Simulation summary

Zr3Br2Cl4 (P3m1) was studied in SevenNet-0+D3(BJ) (machine-learned potential), where its average volume per atom equals 23.0 A^3/atom.
Within HSE06 hybrid DFT, SrLi2O2 (I41/amd) is found to have an average volume per atom of 13.6 A^3/atom.
Sc<sub>6</sub>AsN<sub>5</sub> (#157) was studied in SOGGA, where its average volume per atom equals 15.4 A^3/atom.
Within DFT (PBEsol), CdPb<sub>6</sub>STe<sub>6</sub> (#160) (-1% biaxial strain in the (0001) plane) is found to have an average volume per atom of 31.0 A^3/atom.